Simulation summary

Fr2NpI6 (Fm-3m)
functional: r2SCAN+U
ΔE_hull: 0.0 meV per atom
volumetric mass density: 5.41 g cm⁻³

GaNbO4 (I-4)
functional: r2SCAN+rVV10
ΔE_hull: 209 meV per atom
cohesive energy: 5.95 eV per atom
volumetric mass density: 2.68 g cm⁻³